{"formula": "reaction Rh(acac)(cod)* → Rh(cyclo[CH2CH2CHCHCH2CHCHCH])(acac)* + H* on Rh(111) precovered with 5.7 NH per nm²", "case": "1.57 nm² cell, acac: acetylacetonate, cod: 1,5-cyclooctadiene", "xc": "harmonic transition-state theory on optB88-vdW//rev-vdW-DF2", "remark": "the same calculation in rev-vdW-DF2 missed its lab check on clean surfaces' barriers; any barrier to entering the layer is left out; may be too fast, as any rise to the separated fragments isn't counted", "base-10 logarithm of the reaction probability per incident gas molecule at 300 °C, if not blocked by the layer": -9.3}